Relaxed structures from a DFT study of these cases:
- the reaction Zn(hfac)* + F* + Hhfac(g) → Zn(hfac)2* + HF(g) at a top Zn atom (originally bonded to 5 F) on ZnF2(101)
- the reaction Zn(hfac)2* → Zn vacancy + Zn(hfac)2(g) at a top Zn atom (originally bonded to 5 F) on ZnF2(101)
- the reaction Zn* + 2 F* → Zn vacancy + ZnF2(g) at a top Zn atom (originally bonded to 5 F) on ZnF2(101)
- the reaction Zn* + 2 F* + 2 Hhfac(g) → Zn vacancy + Zn(hfac)2(g) + 2 HF(g) at a top Zn atom (originally bonded to 5 F) on ZnF2(101)
- the etch reaction ZnF2(s) + 2 Hhfac(g) → Zn(hfac)2(g) + 2 HF(g) of bulk ZnF2 (P42/mnm)
- a top Zn atom (originally bonded to 5 F) carrying 1 hfac (the surface has 1 F fewer) on ZnF2(101)
- a top Zn atom (originally bonded to 5 F) carrying 2 hfac (the surface has 2 F fewer) on ZnF2(101)

They can include metastable forms and reference structures, such as a clean host or a free molecule. Learned potentials proposed many of the starting structures, and made any amorphous part.

A slab (C10F90H2O4Zn40), relaxed in r2SCAN+rVV10 with the first 20 atoms held:
146
Lattice="10.9191 0 0 -1.7842 12.0526 0 0 0 30" pbc="T T F"
F 0.823 0.425 6
F 6.703 0.678 6
F 4.835 2.836 6.001
F -0.206 3.088 6.001
F 8.846 5.247 6
F 3.805 5.499 6
F 1.936 7.656 6.001
F 7.816 7.91 6.001
F 5.948 10.068 6
F 0.908 10.32 6
Zn 4.981 1.09 6.784
Zn 1.267 2.139 6.784
Zn 8.992 3.501 6.785
Zn 5.278 4.55 6.784
Zn 2.083 5.91 6.784
Zn 9.289 6.961 6.784
Zn 6.094 8.322 6.785
Zn 2.38 9.37 6.784
Zn -0.814 10.732 6.784
Zn 6.392 11.782 6.784
F 3.062 1.22 7.439
F 8.97 1.479 7.428
F 7.07 3.619 7.434
F 2.065 3.89 7.43
F 0.16 6.032 7.412
F 6.066 6.304 7.417
F 4.172 8.451 7.425
F -0.837 8.722 7.429
F 8.187 10.858 7.427
F 3.161 11.129 7.443
F 5.702 1.315 8.637
F 0.726 1.613 8.643
F 9.713 3.723 8.636
F 4.736 4.012 8.639
F 2.806 6.137 8.637
F 8.739 6.419 8.626
F 6.818 8.545 8.63
F 1.841 8.849 8.636
F -0.071 10.981 8.636
F 5.843 11.239 8.628
Zn 2.397 0.677 9.321
Zn 9.765 1.804 9.305
Zn 6.393 3.053 9.324
Zn 2.873 4.215 9.317
Zn -0.504 5.482 9.282
Zn 6.863 6.625 9.292
Zn 3.508 7.896 9.299
Zn -0.028 9.071 9.31
Zn 7.518 10.298 9.296
Zn 3.969 11.452 9.313
F 0.126 7.204 10.046
F 7.959 2.056 10.094
F 3.034 2.373 10.124
F 1.05 4.458 10.054
F 7.015 4.774 10.074
F 5.055 6.874 10.069
F 9.082 9.297 10.075
F 4.112 9.611 10.102
F 8.139 12.01 10.089
F 2.184 11.763 10.154
F 9.643 4.98 11.122
F 7.677 7.069 11.125
F 2.729 7.383 11.135
F 6.749 9.777 11.123
F 4.813 11.889 11.131
F 1.628 0.175 11.173
F 10.56 2.234 11.16
F 5.622 2.517 11.182
F 3.667 4.647 11.176
F 0.804 9.512 11.154
Zn 10.711 0.378 11.948
Zn 0.281 3.961 11.885
Zn 7.833 5.225 11.904
Zn 4.282 6.377 11.919
Zn 0.915 7.635 11.885
Zn 8.294 8.781 11.923
Zn 4.957 10.067 11.941
Zn 7.23 1.531 11.956
Zn 3.843 2.794 11.995
Zn 1.397 11.255 11.975
F 1.95 3.021 12.609
F 7.861 3.322 12.6
F 5.968 5.475 12.599
F 0.98 5.71 12.556
F -0.938 7.843 12.577
F 4.934 8.139 12.596
F 9.004 10.519 12.604
F 8.88 0.605 12.699
F 3.086 10.35 12.672
F 3.79 0.924 12.899
F 6.495 0.96 13.74
F -0.398 3.45 13.75
F 5.849 10.331 13.738
F 0.706 0.707 13.77
F 4.609 3.237 13.842
F 8.671 5.562 13.752
F 3.611 5.853 13.806
F 1.716 7.921 13.765
F 7.632 8.183 13.767
F 0.691 10.56 13.775
Zn 1.289 2.477 14.403
Zn 8.601 3.592 14.444
Zn 1.69 5.921 14.408
Zn 9.431 7.279 14.424
Zn 5.722 8.412 14.426
Zn 2.452 9.637 14.407
Zn 5.418 4.979 14.454
Zn -1.183 10.715 14.465
Zn 8.315 0.096 14.613
Zn 4.737 1.232 14.661
F 8.807 1.891 15.23
F 1.843 4.188 15.212
F -0.007 6.339 15.227
F 3.997 8.865 15.235
F 6.946 4.155 15.264
F 5.793 6.695 15.268
F -1.117 8.961 15.254
F 8.123 11.256 15.289
O 2.67 11.349 15.519
O 2.816 1.725 15.611
O 5.31 11.646 16.107
O 5.617 1.991 16.257
F 0.374 2.1 16.469
F 1.277 9.228 16.616
C 2.742 2.189 16.8
F 0.252 11.139 16.769
C 2.634 11.111 16.787
C 1.324 10.448 17.214
C 5.126 2.485 17.286
C 4.972 11.525 17.28
C 1.331 2.295 17.415
C 3.769 2.569 17.638
C 3.638 11.272 17.705
F 8.928 0.147 17.96
F 7.373 2.668 18.028
F 1.107 3.473 17.985
F 6.113 4.427 18.193
F 1.161 1.344 18.34
C 6.14 3.089 18.28
C 6.071 11.535 18.365
F 1.19 10.275 18.52
H 3.513 2.965 18.61
F 6.431 10.268 18.64
H 3.44 11.078 18.749
F 7.408 0.037 19.503
F 5.827 2.756 19.545

A slab (C10F90H2O4Zn40), relaxed in r2SCAN+rVV10 with the first 20 atoms held:
146
Lattice="10.9191 0 0 -1.7842 12.0526 0 0 0 30" pbc="T T F"
F 0.823 0.425 6
F 6.703 0.678 6
F 4.835 2.836 6.001
F -0.206 3.088 6.001
F 8.846 5.247 6
F 3.805 5.499 6
F 1.936 7.656 6.001
F 7.816 7.91 6.001
F 5.948 10.068 6
F 0.908 10.32 6
Zn 4.981 1.09 6.784
Zn 1.267 2.139 6.784
Zn 8.992 3.501 6.785
Zn 5.278 4.55 6.784
Zn 2.083 5.91 6.784
Zn 9.289 6.961 6.784
Zn 6.094 8.322 6.785
Zn 2.38 9.37 6.784
Zn -0.814 10.732 6.784
Zn 6.392 11.782 6.784
F 3.066 1.209 7.435
F 8.976 1.477 7.417
F 7.07 3.615 7.42
F 2.071 3.887 7.422
F 0.161 6.031 7.413
F 6.069 6.304 7.413
F 4.174 8.451 7.433
F -0.836 8.721 7.437
F 8.182 10.852 7.427
F 3.165 11.123 7.445
F 5.693 1.309 8.642
F 0.744 1.613 8.644
F 9.713 3.723 8.633
F 4.742 4.016 8.637
F 2.808 6.136 8.633
F 8.739 6.423 8.626
F 6.807 8.549 8.637
F 1.84 8.85 8.64
F -0.075 10.977 8.641
F 5.838 11.25 8.64
Zn 2.414 0.661 9.322
Zn 9.778 1.802 9.289
Zn 6.402 3.054 9.298
Zn 2.878 4.217 9.308
Zn -0.503 5.487 9.282
Zn 6.859 6.624 9.288
Zn 3.509 7.894 9.305
Zn -0.028 9.072 9.325
Zn 7.503 10.295 9.308
Zn 3.964 11.444 9.32
F 1.054 4.453 10.036
F 7.959 2.033 10.055
F 3.045 2.368 10.104
F 7.03 4.77 10.059
F 5.055 6.864 10.071
F 0.128 7.205 10.057
F 9.074 9.302 10.085
F 4.099 9.608 10.129
F 8.179 12.003 10.055
F 2.184 11.737 10.165
F 10.574 2.233 11.142
F 9.655 4.976 11.115
F 7.679 7.075 11.112
F 2.736 7.369 11.13
F 1.669 0.176 11.196
F 5.632 2.536 11.157
F 3.66 4.642 11.173
F 0.803 9.509 11.176
F 6.724 9.807 11.153
F 4.751 11.883 11.178
Zn 10.749 0.367 11.906
Zn 7.216 1.548 11.91
Zn 0.303 3.951 11.868
Zn 7.838 5.232 11.887
Zn 4.28 6.368 11.932
Zn 0.924 7.622 11.899
Zn 8.28 8.786 11.924
Zn 3.845 2.782 11.966
Zn 4.906 10.055 11.983
Zn 1.428 11.229 12.018
F 8.874 0.589 12.555
F 1.959 2.971 12.601
F 7.887 3.317 12.562
F 5.976 5.468 12.593
F 1.003 5.678 12.55
F -0.941 7.856 12.582
F 4.956 8.132 12.595
F 8.989 10.525 12.619
F 3.055 10.299 12.798
F 3.886 0.913 12.863
F -0.36 3.468 13.748
F 8.689 5.577 13.717
F 1.733 7.872 13.734
F 7.593 8.182 13.741
F 0.598 0.722 13.782
F 6.567 0.997 13.779
F 4.641 3.227 13.796
F 3.624 5.817 13.818
F 5.781 10.387 13.804
F 0.669 10.677 13.841
Zn 8.36 0.104 14.43
Zn 1.307 2.454 14.407
Zn 8.652 3.598 14.397
Zn 1.704 5.878 14.416
Zn 9.448 7.274 14.424
Zn 5.73 8.367 14.436
Zn 5.452 4.944 14.456
Zn -1.223 10.723 14.492
Zn 4.785 1.276 14.642
Zn 2.367 9.603 14.565
F 8.866 1.856 15.122
F 1.874 4.117 15.227
F 7.015 4.136 15.221
F -0.004 6.295 15.207
F 4.045 8.826 15.23
F 5.821 6.642 15.283
F -1.259 8.965 15.259
F 8.002 11.21 15.277
O 2.819 1.471 15.47
O 3.098 11.399 15.627
O 1.287 9.24 16.195
O 5.366 2.288 16.276
F 7.211 0.328 16.452
F 0.32 1.604 16.51
C 2.659 1.449 16.744
C 3.442 11.087 16.815
F -0.594 11.676 16.782
C 1.288 0.921 17.16
C 1.703 9.453 17.348
C 4.811 11.565 17.33
C 4.81 2.36 17.381
F 5.618 10.521 17.535
C 3.542 1.841 17.72
C 2.766 10.286 17.72
F 1.047 7.34 18.175
F 6.893 3.048 18.294
F 5.254 4.465 18.298
C 5.581 3.17 18.443
C 0.966 8.649 18.434
F 6.487 0.184 18.487
F 1.042 0.987 18.458
F -0.326 8.996 18.451
H 3.151 10.217 18.727
H 3.231 1.822 18.752
F 5.254 2.797 19.69
F 1.466 8.862 19.662

A slab (C10F90H2O4Zn40), relaxed in r2SCAN+rVV10 with the first 20 atoms held:
146
Lattice="10.9191 0 0 -1.7842 12.0526 0 0 0 30" pbc="T T F"
F 0.823 0.425 6
F 6.703 0.678 6
F 4.835 2.836 6.001
F -0.206 3.088 6.001
F 8.846 5.247 6
F 3.805 5.499 6
F 1.936 7.656 6.001
F 7.816 7.91 6.001
F 5.948 10.068 6
F 0.908 10.32 6
Zn 4.981 1.09 6.784
Zn 1.267 2.139 6.784
Zn 8.992 3.501 6.785
Zn 5.278 4.55 6.784
Zn 2.083 5.91 6.784
Zn 9.289 6.961 6.784
Zn 6.094 8.322 6.785
Zn 2.38 9.37 6.784
Zn -0.814 10.732 6.784
Zn 6.392 11.782 6.784
F 3.062 1.223 7.44
F 8.969 1.479 7.428
F 7.068 3.623 7.436
F 2.063 3.89 7.431
F 0.162 6.027 7.42
F 6.066 6.305 7.42
F 4.174 8.451 7.427
F -0.836 8.718 7.422
F 8.188 10.859 7.43
F 3.164 11.129 7.437
F 5.703 1.318 8.636
F 0.723 1.608 8.639
F 9.717 3.719 8.635
F 4.729 4.012 8.64
F 2.808 6.139 8.637
F 8.744 6.415 8.627
F 6.821 8.55 8.63
F 1.843 8.844 8.633
F -0.071 10.972 8.631
F 5.844 11.241 8.63
Zn 2.394 0.675 9.314
Zn 9.768 1.804 9.31
Zn 6.387 3.06 9.327
Zn 2.867 4.219 9.314
Zn -0.502 5.468 9.296
Zn 6.87 6.629 9.291
Zn 3.513 7.898 9.3
Zn -0.032 9.057 9.298
Zn 7.52 10.305 9.301
Zn 3.972 11.456 9.31
F 0.127 7.195 10.045
F 7.961 2.065 10.088
F 3.005 2.379 10.134
F 1.055 4.451 10.075
F 7.019 4.78 10.076
F 5.063 6.881 10.074
F 9.083 9.3 10.072
F 4.114 9.616 10.103
F 2.179 11.75 10.127
F 8.128 12.017 10.104
F 1.612 0.15 11.145
F 9.663 4.965 11.141
F 7.692 7.074 11.12
F 2.738 7.383 11.137
F 0.808 9.487 11.138
F 6.748 9.781 11.13
F 4.816 11.902 11.135
F 10.576 2.236 11.168
F 5.612 2.523 11.174
F 3.655 4.659 11.179
Zn 7.236 1.551 11.944
Zn 0.314 3.94 11.926
Zn 7.846 5.231 11.903
Zn 4.297 6.384 11.925
Zn 0.919 7.615 11.881
Zn 8.302 8.785 11.922
Zn 4.96 10.078 11.94
Zn 1.378 11.223 11.938
Zn 10.72 0.393 11.967
Zn 3.814 2.819 11.989
F 7.866 3.328 12.594
F 5.984 5.495 12.608
F 0.996 5.705 12.565
F -0.928 7.853 12.577
F 4.926 8.159 12.608
F 8.998 10.526 12.604
F 8.876 0.617 12.707
F 1.954 3.008 12.73
F 3.091 10.368 12.665
F 3.777 0.91 12.782
F 6.478 0.969 13.742
F 8.679 5.585 13.746
F 0.758 0.688 13.767
F 4.702 3.206 13.8
F -0.404 3.458 13.778
F 3.641 5.85 13.805
F 1.739 7.917 13.76
F 7.622 8.201 13.76
F 5.818 10.357 13.768
F 0.701 10.539 13.754
Zn 8.625 3.604 14.436
Zn 1.705 5.933 14.417
Zn 9.431 7.297 14.424
Zn 5.716 8.423 14.434
Zn 2.455 9.642 14.393
Zn 4.719 1.195 14.502
Zn 5.432 4.992 14.471
Zn -1.181 10.744 14.46
Zn 8.313 0.086 14.622
Zn 1.255 2.475 14.576
F 8.67 1.893 15.233
F 1.896 4.24 15.244
F 6.972 4.16 15.248
F -0.001 6.368 15.228
F -1.136 8.985 15.245
F 5.802 6.718 15.287
F 3.993 8.903 15.255
F 8.102 11.244 15.287
O 2.665 11.41 15.463
O 3.115 1.838 15.587
O 5.248 11.804 16.16
O 0.378 2.018 16.325
F 5.586 2.174 16.451
F 1.187 9.366 16.585
F 0.175 11.293 16.624
C 2.554 11.238 16.739
C 3.234 2.293 16.78
F 4.692 4.13 16.792
C 4.62 2.828 17.144
C 1.221 10.605 17.134
C 4.867 11.662 17.316
C 0.881 2.266 17.43
C 2.25 2.443 17.727
C 3.512 11.432 17.695
F 7.139 11.738 17.993
F 9.571 2.573 18.193
F 4.916 2.735 18.432
F 1.033 10.487 18.44
C 5.903 11.694 18.46
C -0.102 2.414 18.611
H 2.526 2.792 18.71
H 3.272 11.261 18.734
F 7.467 0.725 19.226
F 5.776 10.609 19.245
F -0.041 1.32 19.391
F 0.228 3.472 19.375

A slab (C10F90H2O4Zn40), relaxed in r2SCAN+rVV10 with the first 20 atoms held:
146
Lattice="10.9191 0 0 -1.7842 12.0526 0 0 0 30" pbc="T T F"
F 0.823 0.425 6
F 6.703 0.678 6
F 4.835 2.836 6.001
F -0.206 3.088 6.001
F 8.846 5.247 6
F 3.805 5.499 6
F 1.936 7.656 6.001
F 7.816 7.91 6.001
F 5.948 10.068 6
F 0.908 10.32 6
Zn 4.981 1.09 6.784
Zn 1.267 2.139 6.784
Zn 8.992 3.501 6.785
Zn 5.278 4.55 6.784
Zn 2.083 5.91 6.784
Zn 9.289 6.961 6.784
Zn 6.094 8.322 6.785
Zn 2.38 9.37 6.784
Zn -0.814 10.732 6.784
Zn 6.392 11.782 6.784
F 3.056 1.215 7.432
F 8.963 1.484 7.435
F 7.072 3.622 7.428
F 2.068 3.893 7.42
F 0.159 6.033 7.416
F 6.07 6.308 7.417
F 4.171 8.454 7.428
F -0.84 8.721 7.43
F 8.183 10.862 7.433
F 3.166 11.129 7.437
F 5.71 1.317 8.637
F 0.716 1.614 8.642
F 9.704 3.726 8.639
F 4.752 4.019 8.638
F 2.811 6.145 8.633
F 8.742 6.428 8.631
F 6.815 8.552 8.633
F 1.832 8.852 8.637
F -0.095 10.974 8.64
F 5.843 11.247 8.636
Zn 2.381 0.665 9.318
Zn 9.759 1.806 9.312
Zn 6.418 3.058 9.311
Zn 2.884 4.223 9.297
Zn -0.506 5.483 9.285
Zn 6.867 6.635 9.293
Zn 3.502 7.91 9.301
Zn -0.041 9.064 9.314
Zn 7.513 10.301 9.309
Zn 3.969 11.455 9.317
F 1.058 4.458 10.034
F 7.965 2.062 10.121
F 3.04 2.371 10.076
F 7.034 4.785 10.072
F 5.057 6.879 10.062
F 0.118 7.201 10.06
F 9.071 9.297 10.09
F 4.121 9.614 10.11
F 2.165 11.73 10.115
F 8.129 12.013 10.104
F 9.656 4.961 11.132
F 7.677 7.078 11.138
F 2.725 7.388 11.131
F 6.742 9.785 11.147
F 1.613 0.175 11.176
F 10.549 2.239 11.169
F 5.65 2.559 11.16
F 3.68 4.647 11.152
F 0.787 9.504 11.158
F 4.788 11.898 11.155
Zn 3.849 2.768 11.933
Zn 0.327 3.952 11.867
Zn 7.849 5.232 11.898
Zn 4.283 6.379 11.896
Zn 0.91 7.637 11.901
Zn 10.689 0.383 11.96
Zn 7.194 1.544 11.984
Zn 8.289 8.788 11.95
Zn 4.951 10.074 11.965
Zn 1.395 11.241 11.962
F 1.979 3.014 12.572
F 5.982 5.473 12.606
F 0.987 5.708 12.552
F -0.951 7.843 12.599
F 4.95 8.128 12.595
F 8.981 10.525 12.632
F 8.838 0.615 12.715
F 3.9 0.898 12.729
F 7.84 3.342 12.659
F 3.076 10.308 12.678
F 0.599 0.741 13.782
F 6.459 1.023 13.792
F 4.63 3.224 13.782
F -0.292 3.47 13.766
F 8.699 5.568 13.75
F 3.595 5.836 13.764
F 1.721 7.918 13.764
F 7.606 8.165 13.805
F 5.808 10.34 13.787
F 0.688 10.595 13.779
Zn 1.414 2.474 14.417
Zn 8.747 3.619 14.408
Zn 5.359 4.92 14.401
Zn 1.692 5.886 14.41
Zn 5.703 8.375 14.434
Zn 2.438 9.629 14.427
Zn 9.436 7.313 14.465
Zn -1.186 10.79 14.489
Zn 8.303 0.119 14.632
Zn 4.659 1.2 14.637
F 2.8 1.45 15.201
F 8.83 1.932 15.241
F 1.907 4.171 15.246
F 0.026 6.379 15.226
F 3.996 8.826 15.245
F 5.739 6.606 15.255
F -1.121 9.017 15.252
F 8.079 11.251 15.321
O 7 4.153 15.416
O 2.719 11.329 15.527
O 5.26 11.911 16.156
O 5.193 2.248 16.306
F 9.383 4.561 16.633
F 8.274 6.429 16.561
F 1.297 9.252 16.587
C 7.056 4.38 16.682
C 2.646 11.142 16.798
F 0.268 11.154 16.815
C 8.281 5.192 17.106
C 1.344 10.46 17.219
C 5.223 2.92 17.336
C 4.926 11.735 17.327
C 6.169 3.941 17.63
C 3.614 11.393 17.737
F 8.816 0.525 18.014
F 3.302 1.714 18.078
F 8.411 5.327 18.417
C 6.019 11.819 18.414
C 4.211 2.601 18.463
F 1.236 10.242 18.523
H 6.239 4.312 18.641
F 6.485 10.588 18.684
F 3.579 3.72 18.845
H 3.403 11.227 18.782
F 4.857 2.109 19.538
F 7.313 0.279 19.556
